1. anti-rutile Ti2N, -3% uniaxial strain along [001]: r²SCAN density of states within about 0.2 eV of the Fermi energy 0.443 states/eV per atom, strain energy E_s 15.66 meV atom⁻¹, σ_uniaxial (tensile > 0) -13.87 GPa
2. Pt3Ag5 (Cmmm), +2.25% shear strain between [100] and [010]: HSE06 density of states within about 0.2 eV of the Fermi energy 0.343 states/eV per atom, strain energy E_s 1.619 meV atom⁻¹, shearing stress 1.376 GPa
3. Fe2Co2Al3Si (iron cobalt aluminum silicide) (P4/mmm, tetragonal): PBEsol (remark: doubtful) density of states within about 0.2 eV of the Fermi energy 0.812 states/eV per atom
4. intermetallic V3W2Al (P4/mmm, tetragonal): PBEsol density of states within about 0.2 eV of the Fermi energy 0.751 states/eV per atom, VRH shear modulus G 87.25 GPa, Hill Young's modulus E_H 230.0 GPa, C11 358.3 GPa, C12 158.3 GPa, C13 136.9 GPa
5. Pb3Cu2O5 (lead copper oxide) (Immm, orthorhombic): LDA density of states within about 0.2 eV of the Fermi energy 0.269 states/eV per atom
6. intermetallic Rh3IrAl4 (P4/mmm, tetragonal), at 2.5 GPa: TM density of states within about 0.2 eV of the Fermi energy 0.266 states/eV per atom
7. intermetallic LaZn4 (Cmcm, orthorhombic): PBEsol density of states within about 0.2 eV of the Fermi energy 0.603 states/eV per atom
8. intermetallic SrAgPb (P-62m, hexagonal): vdW-DF2 density of states within about 0.2 eV of the Fermi energy 0.521 states/eV per atom
9. Hf3Pt (Cmcm): r2SCAN+rVV10 density of states within about 0.2 eV of the Fermi energy 1.033 states/eV per atom
10. B4NP2Sb (Pm, monoclinic): r²SCAN density of states within about 0.2 eV of the Fermi energy 0.059 states/eV per atom
11. In3As2Sb (Immm, orthorhombic), +3% biaxial strain in the (001) plane: TASK density of states within about 0.2 eV of the Fermi energy 0.524 states/eV per atom
12. intermetallic LaBi (P4/mmm, tetragonal): HSE06 density of states within about 0.2 eV of the Fermi energy 0.465 states/eV per atom
13. intermetallic Co5Ir (P4/mmm, tetragonal), -1.5% biaxial strain in the (001) plane, other dimensions held: PBEsol density of states within about 0.2 eV of the Fermi energy 1.267 states/eV per atom, electron spin polarization in an energy window around E_F -37.19 %, largest single-site spin moment (m_max) 1.615 μ_B, mean in-plane stress σ_∥ (positive = tensile) -9.530 GPa
14. intermetallic CoFe (Cmme, orthorhombic), +3.38% shear strain between [010] and [100]: r²SCAN density of states within about 0.2 eV of the Fermi energy 0.687 states/eV per atom, average Fermi velocity 4.020 10⁵ m/s, electron spin polarization in an energy window around E_F -62.49 %, largest single-site spin moment (m_max) 2.685 μ_B [observed: unstrained Fe0.5Co0.5 (B2, Pm-3m): ordered moment 3 μB (for Fe, ordered alloy, approximate value, polarised neutron diffraction)]
15. NiAs-type BeTe, at 5 GPa: PBEsol density of states within about 0.2 eV of the Fermi energy 0.161 states/eV per atom, average Fermi velocity 6.249 10⁵ m/s
16. Co3PtNi2 (P2/m), +0.75% uniaxial strain along [010]: HSE06 density of states within about 0.2 eV of the Fermi energy 0.289 states/eV per atom, electron spin polarization in an energy window around E_F -29.19 %, largest single-site spin moment (m_max) 2.240 μ_B
17. intermetallic WCo2Zn (P4/mmm, tetragonal), -2.4% biaxial strain in the (001) plane, other dimensions held: PBEsol density of states within about 0.2 eV of the Fermi energy 0.692 states/eV per atom, average Fermi velocity 4.104 10⁵ m/s, strain energy E_s 24.85 meV atom⁻¹, mean in-plane stress σ_∥ (positive = tensile) -14.63 GPa
18. intermetallic WPd3 (P4/mmm, tetragonal): PBEsol density of states within about 0.2 eV of the Fermi energy 0.777 states/eV per atom, average Fermi velocity 4.687 10⁵ m/s
19. CuMoFe2Pt4 (P4/mmm), +0.75% biaxial strain in the (001) plane: HSE06 density of states within about 0.2 eV of the Fermi energy 0.393 states/eV per atom, electron spin polarization in an energy window around E_F -20.59 %, largest single-site spin moment (m_max) 3.548 μ_B, strain energy E_s 2.018 meV atom⁻¹, mean in-plane stress σ_∥ (positive = tensile) 2.692 GPa
20. BaYPdNiO5 (P4mm, tetragonal), on the lattice of BaYCuNiO5: LDA density of states within about 0.2 eV of the Fermi energy 0.267 states/eV per atom
21. Ga4SSe3Te2 (R3m, rhombohedral): r2SCAN+D3(BJ) density of states within about 0.2 eV of the Fermi energy 0.245 states/eV per atom
22. InPb2 (I4/mmm): r²SCAN density of states within about 0.2 eV of the Fermi energy 0.490 states/eV per atom
23. Sc2Mn4SiGeC2 (Amm2, orthorhombic): LDA density of states within about 0.2 eV of the Fermi energy 0.566 states/eV per atom, electron spin polarization in an energy window around E_F 0.13 %, largest single-site spin moment (m_max) 1.609 μ_B
24. CsCl-type IrAl, +1.5% biaxial strain in the (111) plane, other dimensions held: r²SCAN density of states within about 0.2 eV of the Fermi energy 0.290 states/eV per atom, strain energy E_s 10.84 meV atom⁻¹, mean in-plane stress σ_∥ (positive = tensile) 8.305 GPa